DFT results

Compound, Case, Method, Remark, Result
GaAs(110) (clean surface), "F atom (bonded to C; F-C 1.37 Å; one of 4 alike) of intact adsorbed hexafluorobutadiene, areal coverage of 0.74 per square nanometer", r2SCAN ΔSCF on r2SCAN+rVV10 geometries, "its lab check passed, but had no case like this", "F 1s BE (vs. E_vac of the adsorbate-free surface, one-point calibration to experiment) 691.65 eV"
hydrogen-terminated silicon (110) surface with a single hydrogen atom on every outermost silicon atom, "ordered monolayer of the alkyne C6H10 (Si-H* + R-C≡CH → Si-CH=CHR*, R = butyl), molecules packed at 3.19 per nm², 2 to a cell", r2SCAN+rVV10 on rev-vdW-DF2 geometries, this kind of calculation missed its lab check; such changes were mostly too negative, WF shift vs. uncoated substrate (flat-band vacuum-level step) -0.77 eV
short-circuited CoSi₂(111)/Al₀.₆₇Sc₀.₃₃N(0001)/CoSi₂(111) capacitor with a wurtzite film and Si-terminated electrodes, "8 cation planes thick, ordered alloy with zigzag chains of the rarer cation, fluorite-type CoSi2 strained to fit the film, abrupt single-domain model, polarized from bottom to top, with one N vacancy in the outermost layer at the bottom interface, one per 83 Å², neutral cell, planes counted from the interface that the polarization points away from", r2SCAN+rVV10, not checked against measurements; an electrode reconstructed, "local band energy relative to EF in cation plane 1, with the defect minus without -0.01 eV; local band energy relative to EF in cation plane 2, with the defect minus without 0.11 eV; local band energy relative to EF in cation plane 3, with the defect minus without 0.09 eV; local band energy relative to EF in cation plane 4, with the defect minus without 0.07 eV; local band energy relative to EF in cation plane 5, with the defect minus without 0.06 eV; local band energy relative to EF in cation plane 6, with the defect minus without 0.06 eV"
amorphous InGaZnO4 of low density (5.24 g/cm³), "Ga atom (neighbours O at 1.82, 1.84, 1.84 and 1.87 Å; nearest metal Ga at 3.08 Å; 4.58 Å from the defect) at an O vacancy holding one H (charge 0; as H on metal; the missing O was bonded to 1 In, 1 Ga and 1 Zn; nearest metals In at 1.5 Å, Ga at 1.8 Å, Zn at 2.2 Å, Zn at 3.4 Å and Zn at 3.5 Å)", LAK on r2SCAN geometries, a learned potential made the glass; this form is never the stable one in HSE06, s contribution to the local spin moment in the PAW sphere 0.004 electrons; α minus β p-electron population in the atom's PAW sphere 0.005 electrons; d-orbital spin population in the atom's PAW sphere 0.001 electrons